{"formula": "wurtzite GaN", "sg": "P63mc", "case": "S on N's site next to a vacancy of Ga, charge -1, spin 1/2, about C1 symmetry, nucleus: Ga with 4 N at 1.93 to 1.95 Å, 1.93 Å from the atom with the most spin", "xc": "HSE06", "C_Q(⁶⁹Ga) [MHz]": 11.7, "EFG asymmetry (V_xx − V_yy)/V_zz": 0.36, "integrated spin magnetization in the atom's Voronoi volume [electrons]": -0.005, "local s-channel spin population (PAW-sphere projection) [electrons]": -0.006, "p-orbital spin population in the atom's PAW sphere [electrons]": -0.011, "d contribution to the site's PAW-sphere spin magnetisation [electrons]": 0.009}
{"formula": "β-gallia", "case": "C at the O position next to interstitial Li, charge 0, spin 1/2, on the O site with 4 Ga at a mean 2.01 Å, about C1 symmetry, nucleus: Ga with 5 O at 1.92 to 2.12 Å and 1 C at 2.23 Å, 2.23 Å from the atom with the most spin", "xc": "HSE06", "remark": "this charge is never the stable one", "C_Q(⁶⁹Ga) [MHz]": -11.0, "EFG asymmetry (V_xx − V_yy)/V_zz": 0.36, "integrated spin magnetization in the atom's Voronoi volume [electrons]": 0.076, "local s-channel spin population (PAW-sphere projection) [electrons]": 0.018, "p-orbital spin population in the atom's PAW sphere [electrons]": 0.034, "d contribution to the site's PAW-sphere spin magnetisation [electrons]": 0.019}